At the HSE12 level, the (1 1 0) surface plane of GaLiPtZr in No. 216 (film thickness 6.7 Å) (remark: doubtful: it includes the strain energy of another functional's geometry) shows a specific surface energy of 1.89 J m⁻².
At the DFT (PBEsol) level, BaO6SrTi2 in No. 225 shows a relative permittivity ε_r (electronic contribution, averaged over directions) of 6.561, a direction-averaged n(0) of 2.561 and a birefringence Δn (n_e − n_o) of 0.000. In experiments on Ba0.5Sr0.5TiO3 (alloy, Pm-3m), the electronic permittivity is 5.72 (298 K, square of refractive index, film deposited at 40% OMR, refractive index squared) and the refractive index is 2.45 (film, at 470 nm, 298 K).
According to HSE12, the (0 1 0) surface plane of AlAsGa2Se3 in No. 8 (film thickness 7.7 Å) (remark: doubtful: the cells may differ in a second way, such as a distortion that only some of them made, so their differences needn't come from the stated change) has an ionization potential of 6.71 eV.
At the LDA+U level, Cu_Ge in F2Ge in No. 19 (substituted fraction x = 1/8) shows a computed widest band gap in the vicinity of the Fermi level of 2.889 eV and a computed energy gap between occupied and unoccupied states of 1.028 eV.
According to PBEsol+DMFT, a slab cut parallel to the (101) plane of Co2MoTi3 (~9 Å thick ({310} of the parent cubic lattice), outermost Co replaced by Rh) has a max. long-lived d moment (PM state) of 0.413 μB, an instantaneous d-shell moment (maximum over sites) of 1.779 μB and a quasiparticle mass renormalization of 1.324.
According to HSE06+D3, GaS2 in No. 2 has a computed energy gap of 2.15 eV.
According to vdW-DF3-opt2, NiPdTl12 in I4/mmm has a cell volume per atom of 27.1 Å³ per atom.
According to r2SCAN+D3(BJ), the (0 0 1) surface plane of BiO2 in No. 15 (film thickness 14.6 Å) has an E_vac − E_F of 6.63 eV.
According to hybrid DFT (HSE06), the (11-20) surface plane of BiPTi2 in No. 194 (film thickness 5.4 Å) has an E_vac − E_F of 4.36 eV.
At the DFT (PBEsol) level, SrAu5Ga in I-4m2 (remark: without LO-TO splitting) shows a highest phonon wavenumber at q = 0 (without LO–TO splitting) of 177 1/cm.
According to SevenNet-l3i5 (machine-learned potential), Cs2AgCuBr3Cl3 in Fmm2 has a ΔH_f of -1.10 eV per atom.
According to DFT (r2SCAN), the (0 0 1) surface plane of orthorhombic perovskite O3VYb (film thickness 10.3 Å) has an E_vac − E_F of 3.21 eV.
At the DFT (PBEsol) level, V_Ba (q = 0) in BaPPd2Sb in No. 139 (30 atoms/cell) shows a near-Fermi-level density of states (DOS, window half-width ≈ 0.4 eV) of 0.469 states/eV per atom.
According to r2SCAN+D3(BJ), a neutral Pt vacancy (next to 1 S, 3 Se and 2 Te) in Pt4SSe5Te2 in Pm (24-atom cell) has a near-Fermi-level density of states (DOS, window half-width ≈ 0.4 eV) of 0.297 states/eV per atom.
According to DFT (r2SCAN), Ca6Zn5Ga in C2/m has a lattice parameter a of 5.129 Å, a unit-cell parameter b of 15.40 Å and a unit-cell parameter c of 7.394 Å.
According to PET-OMat-S (machine-learned potential), Pt4Cu5Ge in P-1 has a cell volume per atom of 13.7 Å³ per atom.